{"formula": "chalcopyrite CuGaS2", "case": "Se(S) center, 1/16 substitution", "xc": "PBEsol", "substitutional energy [eV]": 0.36}
{"formula": "In2Ga5P6As", "sg": "P1", "case": "Al substituting for In (next to 2 As and 2 P), 1 in 4", "xc": "r²SCAN+rVV10", "substitutional energy [eV]": -0.80}
{"formula": "cubic diamond (C)", "case": "P(C) center, 1/32 substitution", "xc": "r²SCAN+rVV10", "remark": "doubtful: it includes the strain energy of another functional's geometry", "substitutional energy [eV]": 6.20}
{"formula": "Pd2ZnZr3", "sg": "P4mm, tetragonal", "case": "In(Pd) center (13-fold site), 1/8 substitution", "xc": "HSE06", "substitutional energy [eV]": 1.49}
{"formula": "Ti3Nb3Ge4", "sg": "C2", "case": "Si substituting for Ge (site 1 of 3), 1 in 12", "xc": "N12", "remark": "doubtful: it includes the strain energy of another functional's geometry", "substitutional energy [eV]": -0.49}
{"formula": "HfAu2In", "sg": "Fm-3m", "case": "Mg substituting for In, 1 in 8", "xc": "SCAN+rVV10", "remark": "doubtful: it includes the strain energy of another functional's geometry", "substitutional energy [eV]": -1.31}
{"formula": "CdO", "sg": "P3m1, trigonal", "case": "Zn(Cd) center (site 2 of 6), 1/24 substitution", "xc": "HSE06", "remark": "doubtful: it includes the strain energy of another functional's geometry", "substitutional energy [eV]": -0.82}
{"formula": "CuPdV2", "sg": "P4/mmm, tetragonal", "case": "Ag(Cu) center, 1/8 substitution", "xc": "r²SCAN+SOC", "substitutional energy [eV]": 0.91}
{"formula": "AuCu6Sn5", "sg": "P-6m2", "case": "Mn substituting for Cu (site 1 of 3), 1 in 18", "xc": "MACE-MPA-0 (machine-learned potential)", "substitutional energy [eV]": 0.36}
{"formula": "CaTaAs2", "sg": "R-3m", "case": "P substituting for As, 1 in 14", "xc": "HSE06", "remark": "doubtful: it includes the strain energy of another functional's geometry", "substitutional energy [eV]": -0.43}
{"formula": "Al4PAsSb2", "sg": "Amm2", "case": "Si substituting for P, 1 in 4", "xc": "mBEEF", "remark": "doubtful: it includes the strain energy of another functional's geometry", "substitutional energy [eV]": 2.16}
{"formula": "Cu2GeTe4Zn", "sg": "I-4, tetragonal", "case": "Sn(Cu) center (site 1 of 2), 1/10 substitution", "xc": "LDA", "remark": "doubtful: it includes the strain energy of another functional's geometry", "substitutional energy [eV]": 1.59}
{"formula": "3R β-CuCNS", "sg": "R3m", "case": "Se substituting for N, 1 in 13", "xc": "r²SCAN+rVV10", "remark": "doubtful: it includes the strain energy of another functional's geometry", "substitutional energy [eV]": 3.12}
{"formula": "AlBeLa3S7", "sg": "P63, hexagonal", "case": "P(S) center (site 1 of 3), 1/28 substitution", "xc": "r²SCAN+rVV10", "substitutional energy [eV]": 3.62}
{"formula": "MgCd2ZnTe4", "sg": "Pmm2", "case": "Be substituting for Mg, 1 in 4", "xc": "HSE06", "remark": "doubtful: it includes the strain energy of another functional's geometry", "substitutional energy [eV]": 1.33}
{"formula": "AgIrSc2", "sg": "P4/mmm, tetragonal", "case": "In(Ir) center, 1/8 substitution", "xc": "r2SCAN", "substitutional energy [eV]": 0.98}